Computed values

| crystal | symmetry | functional | remark | maximum zone-center phonon frequency (no LO-TO splitting) [cm-1] |
|---|---|---|---|---|
| Sc2SnSb | #166 | DFT (PBEsol) | without LO-TO splitting | 249 |